First-principles data

interstitial O near the interfaces of the Si(110)/SiO<sub>2</sub>/HfO<sub>2</sub> stack, 7.1 Å into the Si from interface 1, the upper (110) face of Si against SiO2, bonded to 2 Si at charge 0 | TASK (remark: one site in one model; shallow levels aren't counted) | stable charge across the gap of Si 0.00 e
complex of added F and an N dangling bond (two Si nearest neighbors) in the vicinity of the Si<sub>3</sub>N<sub>4</sub>/Si(001) interface, 0.4 Å from interface 1 on the amorphous Si<sub>3</sub>N<sub>4</sub> side | HISS (remark: one site in one model; shallow levels aren't counted; a lower structure may be missing; its depth differs with its charge) | stable charge across the gap of Si 0.00 e
near-interface O vacancy in SiO<sub>2</sub>/Si(111), 3.3 Å from interface 1 in a-SiO<sub>2</sub>, coordinated by 2 Si | TASK (remark: one site in one model; shallow levels aren't counted) | stable charge across the gap of Si 0.00 e
hafnium on the silicon site near the HfO<sub>2</sub>/silicon(001) interface, 8.1 Å into the Si from interface 2, the lower (001) face of Si against HfO2, at a site bonded to 4 Si | hybrid DFT (HSE06) (remark: one site in one model; shallow levels aren't counted) | stable charge across the gap of Si 0.00 e
regular Si-Si bond with added H and Cl near the interface of Si4O5N2 on Si(001), at a depth of 1.0 Å in the Si from interface 1 | hybrid DFT (HSE06) (remark: one site in one model; shallow levels aren't counted; the defect moves or rebonds away from this site) | stable charge across the gap of Si 0.00 e